DFT results

Task: estimate the r2SCAN+rVV10 result for monoclinic C2H4LiN5O6 [C2/c, No. 15].
Answer: m_h* (9° from c*) 6.1 mₑ, hole mass 9° off the a-axis 15 mₑ and m_h* (∥ b) 19 mₑ

Q: What does r2SCAN+rVV10 give for RbAgTiBr6 [P312]?
A: The m_h* (ab plane) is 5.3 mₑ and the hole eff. mass (c direction) is 12 mₑ.

Task: estimate the r²SCAN result for monoclinic Rb2NaAl6F21 [C2, No. 5].
Answer: m_h* (17° from c*) 18 mₑ and m_h* (∥ b) 18 mₑ

Q: What does r2SCAN+rVV10 give for monoclinic C17H17N3O [P21, No. 4]?
A: The m_h* (∥ b) is 3.3 mₑ, the hole effective mass perpendicular to the bc plane is 23 mₑ and the hole eff. mass (c direction) is 46 mₑ.